First-principles data

rhombohedral Ga1 Mg1 O4 Sc1(11$\bar{2}$0) surface (R3m), 6.6 Å thick film by RPBE (remark: doubtful: it includes the strain energy of another functional's geometry) => surface energy 0.96 J/m²
rhombohedral zinc silicon nitride(11$\bar{2}$0) surface (R$\bar{3}$m), 7.1 Å thick film by PET-OMat-S (machine-learned potential) => surface energy 1.97 J/m²
GaScO3 (C2/m), (100) surface, 12.7 Å film by DFT (r2SCAN) (remark: doubtful: it includes the strain energy of another functional's geometry) => surface energy 0.69 J/m²
hexagonal As1 Ni2 P1(11$\bar{2}$0) surface (P$\bar{6}$m2), 5.2 Å thick film by DFT (r2SCAN) (remark: doubtful: it includes the strain energy of another functional's geometry) => surface energy 1.21 J/m²
zinc-blende gallium(III) phosphide(110) surface, 15.4 Å thick film by DFT (PBEsol) => surface energy 0.89 J/m² [measured: surface energy 1.9 J/m² (zinc-blende, (110) face)]
α-cristobalite germanium oxide(001) surface, 5.4 Å thick film by PET-MAD-S 1.6 (machine-learned potential) => surface energy 1.69 J/m²
MgZn2O3 (Cmc21), (010) surface, 17.0 Å film by SevenNet-l3i5 (machine-learned potential) => surface energy 0.87 J/m²
trigonal In3 Ni1 Pd1(11$\bar{2}$0) surface (P3m1), 8.9 Å thick film by revPBE (remark: doubtful: it includes the strain energy of another functional's geometry) => surface energy 0.76 J/m²
4H-Cu (P63/mmc), (0001) surface, 10.5 Å film by PBE+D4 (remark: doubtful: it includes the strain energy of another functional's geometry) => surface energy 1.96 J/m² [measured: Cu (Fm-3m): mean surface energy 1.73 J/m² (at high temperature, in vacuum or inert gas, zero creep)]
hexagonal manganese(II) telluride(11$\bar{2}$0) surface (P6$_3$/mmc), 4.1 Å thick film by DFT (PBEsol) (remark: not the ground state) => surface energy 0.39 J/m²
cubic strontium disilicide(001) surface (P4$_3$32), 9.7 Å thick film by DFT (PBEsol) => surface energy 0.96 J/m²
monoclinic Al1 Cu1 Ni1(010) surface (Cm), 8.2 Å thick film by EAM (force field) => surface energy 1.56 J/m²